Calculated properties

With r2SCAN+U, we obtain for Na2VO(P2O7) [P2_1/c, no. 14] a mean Bader charge (Na) of 0.90 e, a mean Bader charge (V) of 2.22 e, a mean Bader charge (P) of 3.88 e and a mean Bader charge (O) of -1.47 e.